## adsorbate-free Ge(100) with buckled Ge-Ge dimers in a p(2×2) arrangement, surface Ge atom (bonded to 3 Ge, and to F of the adsorbate; 0.5 Å below the adsorbate-free surface's top heavy atom; one of 2 alike) beside reacted F2 (split into 2 × F (on Ge)), at a coverage of 0.78/nm²
r²SCAN on r²SCAN+rVV10 geometries results
remark: other products may be lower
ground-state partial charge on Ge from Bader analysis: 0.65 e
Bader charge of Ge with the core hole (hole charge included): 0.43 e
range of initial-state Ge 3d5/2 core-level shifts among like atoms (max − min): 0.17 eV